Simulation summary

We ran LAK on r²SCAN geometries on a Zn atom (bonded to 4 O; 3.34 Å from the defect) at an O vacancy (charge 0; the missing O was bonded to 1 In and 2 Zn; nearest metals In at 1.3 Å, Zn at 1.7 Å, Zn at 2.7 Å, Zn at 2.8 Å and Zn at 3.2 Å) in a-InGaZnO (In:Ga:Zn = 5:1:6) (remark: such values missed their lab check; a learned potential made the glass; includes a lasting rearrangement of the glass) and found that its quadrupole coupling C_Q of ⁶⁷Zn is 32.2 MHz.

We ran r²SCAN+rVV10 on WF$_{6}$ on GaAs(100) (2×2) with As dimers each bearing a single H (molecular adsorption, coverage 0.78 nm⁻²) and found that its shortest bond from adsorbate W to surface As is 2.78 Å and its largest change in W-F bond length on adsorption is 0.064 Å.